{"formula": "YCrPd6", "sg": "P4/mmm, no. 123", "xc": "GGA-PBEsol", "remark": "not the ground state", "energy of formation [eV/atom]": -0.42}
{"formula": "Cs3KAg2Sb2", "sg": "Pm", "xc": "PET-MAD-S 1.6+D3(BJ) (machine-learned potential)", "shear modulus (Hill average) [GPa]": 7.85, "Young's modulus (Hill average) [GPa]": 20.34, "Poisson's ratio (Hill average)": 0.296, "longitudinal speed of sound in a polycrystal [km/s]": 2.374, "transverse speed of sound in a polycrystal [km/s]": 1.277, "elastic Debye temperature [K]": 125.5}